Simulation summary

formula  symmetry  functional  remark  E_mix (ref. AlBiO3 and AlYO3, both C2/m) [meV per atom]
Al2YBiO6  Cm  SevenNet-0 (machine-learned potential)  doubtful: the cell and its end members may not have kept one structure  44.87